Simulation summary

Formula & Symmetry & Case & Functional & Remark & Si–Ge nearest-neighbour bond length for charge 0 [Å] \\
\hline
orthorhombic GeAsSe & Pnna & Si interstitial & DD-RSH-CAM & the guest may have taken a host atom's site & 2.36 \\